Computed values

With r2SCAN, we obtain for ZnSrOTe (Cmc2_1, orthorhombic) a minimum Zn–O interatomic distance of 1.95 angstrom, a minimum Sr–O interatomic distance of 2.45 angstrom and a minimum Zn–Te interatomic distance of 2.71 angstrom. With r2SCAN, we obtain for ZnMn2S4 (Fd-3m) (remark: metallic, and in good metals electrons carry most of the heat) a K/μ of 4.82, a v_l of 5.22 km s⁻¹, a transverse acoustic velocity of 2.10 km s⁻¹, a Debye-averaged speed of sound of 2.38 km s⁻¹, a Debye characteristic temperature of 268 K and a κ_L,min of 0.75 W/(m·K). Calculations on ScCsSe4 (P4/nbm, tetragonal) with r2SCAN yield an electronic band gap at the r2SCAN level without SOC of 0.48 eV. Calculations on Bi3Zr5N (P6_3/mcm, hexagonal) with r2SCAN yield an ε′(633 nm) of 2.1 and a dielectric loss factor ε″ at 633 nm wavelength of 22.